Calculated properties

Q: What does PBE0@PBE give for Al5GaAs4Sb2 (P1) (-1% biaxial strain parallel to (100))?
A: The calculated band gap is 2.2 eV.

Task: estimate the DFT-PBEsol result for TaV2N3 (P-6m2).
Answer: calculated band gap 0.0 eV

Q: What does GLLB-SC give for titanium orthosilicate (TiSiO4) (Cmmm)?
A: The calculated band gap is 3.0 eV.

When unstrained InS (orthorhombic, Pnnm) is measured, the band gap is 2.07 eV (4.2 K).
Q: What does r²SCAN+rVV10 give for indium(II) sulfide (InS) (P-6m2) (+1.5% biaxial strain parallel to (0001))?
A: The calculated band gap is 0.9 eV.

Q: What does GFN1-xTB (tight binding) give for ordered Sn0.25Si0.75C (P-43m) (at 8 GPa)?
A: The calculated band gap is 2.1 eV.

Task: estimate the DFT (LDA) result for half-Heusler TiPtGe (F-43m) (biaxially strained by +1% in the (111) plane, cell otherwise fixed).
Answer: calculated band gap 0.8 eV

Task: estimate the DFT-PBEsol result for ordered Hf0.5Ti0.5WMo (Imm2) (-2% biaxial strain parallel to (001)).
Answer: calculated band gap 0.0 eV

Q: What does DFT-r2SCAN give for ordered Mg0.5Zn0.5Cu3 (P4/mmm) (-0.8% biaxial strain parallel to (110))?
A: The calculated band gap is 0.0 eV.